{"compound": "8-formula-unit SrTiO3 perovskite supercell with 3 Ba substituted for Sr", "system": "Cm structure, one quasi-random supercell, no external stress, pseudo-cubic axes a, b, c from shortest to longest", "method": "LDA", "remark": "not checked against measurements; omits the quantum motion that keeps real SrTiO3 non-polar; includes local shifts around the defects", "site-averaged Ti polar displacement δa [Å]": 0.038, "average polar displacement of Ti along b [Å]": 0.045, "average Ti polar off-centering along c [Å]": 0.045}
{"compound": "cubic Ir", "space_group": "Fm-3m, #225", "system": "Co on a lattice site (Co_Ir)", "method": "optB86b-vdW on r2SCAN geometries", "local magnetic moment on Co [Bohr magnetons]": 0.83}
{"compound": "m-HfO2", "system": "Ni in an interstitial position (Ni_i), charge +1, spin 1/2, about Ci symmetry, nucleus: Ni with 4 O at 1.98 to 1.99 Å and 2 Hf at 2.47 to 2.48 Å, part of the defect and with the most spin", "method": "PBEsol on HSE06 geometries", "remark": "transition-metal guests' couplings missed their lab check; much of the isotropic part may be the PAW potential's error; the orbital term is left out, and may be large", "Fermi contact term for ⁶¹Ni [MHz]": 90.8}
{"compound": "C2H3N3(aq) ⇌ H⁺(aq) + C2H2N3⁻(aq)", "system": "ligand, in any protonation state: 1,2,3-triazole", "method": "LC-ωPBE-D3(BJ)/SMD//B3LYP-D4 with no outer waters and a literature proton hydration energy", "remark": "the same calculation in ωB97M-V/SMD missed its lab check; the method's mean absolute error on like measurements is 3.8 log units", "−log Ka at 25 °C": 15.3}